Computed values

Compound & Space group & System & Method & Remark & E$_{vac}$ − E$_{CBM}$ [eV] \\
\hline
tetragonal ThOPo & P4/nmm, tetragonal & 2D sheet, 1 ML & DFT-LDA & - & 4.7 \\
rhombohedral Al$_4$NP$_3$ & R3m, rhombohedral & (11$\bar{2}$0) surface plane, 3.7 Å slab & optB88-vdW & - & 3.7 \\
rhombohedral CaHgBr$_2$ & R$\bar{3}$m, rhombohedral & (11$\bar{2}$0) surface plane, 6.2 Å slab & HSE12s+SOC & - & 2.1 \\
orthorhombic K$_2$LiGaAs$_2$ & Cmce, orthorhombic & (110) surface plane, 9.6 Å slab & r2SCAN meta-GGA & - & 2.0 \\
BiGaSe3 & P21/m & (010) surface, 15.6 Å film & HSE06 hybrid DFT & doubtful: the cells may differ in a second way, such as a distortion that only some of them made, so their differences needn't come from the stated change & 4.1 \\
CsBH4 & - & (001) film, about 14 Å thick (on the ordered crystal's own axes) & r2SCAN meta-GGA & - & 0.8 \\
Tl2CdGeS4 & I-42m & (100) surface, 11.5 Å film & GGA-PBEsol & - & 4.8 \\
rhombohedral CdZn$_2$S$_3$ & R3m, rhombohedral & (11$\bar{2}$0) surface plane, 5.8 Å slab & r2SCAN+D4 & - & 3.5 \\
trigonal YScCu$_2$O$_4$ & P$\bar{3}$m1, trigonal & (11$\bar{2}$0) surface plane, 6.7 Å slab & DFT-LDA & - & 2.4 \\
Cd3Hg2S3Se2 & C2 & (100) surface, 4.7 Å film & r2SCAN meta-GGA & - & 3.8 \\
tetragonal Li$_2$CN$_2$ & I4/mmm, tetragonal & (100) surface plane, 3.7 Å slab & GGA-PBEsol & - & 1.4 \\
tetragonal Ba$_2$UCuO$_6$ & I4/m, tetragonal & (100) surface plane, 5.7 Å slab & r2SCAN meta-GGA & - & 3.4 \\
SrAgTaS4 & P21/m & (100) surface, 11.8 Å film & r2SCAN+D3(BJ)-ATM+SOC & - & 4.0 \\
anti-Ruddlesden-Popper Na$_4$OI$_2$ & - & (100) surface plane, 9.3 Å slab & MS-PBEl & - & 1.7 \\
LaOAt & - & sheet & LAK & - & 2.5 \\
orthorhombic Rb$_2$PdF$_3$Cl & Amm2, orthorhombic & (110) surface plane, 3.5 Å slab & vdW-DF3-opt1 & - & 3.1 \\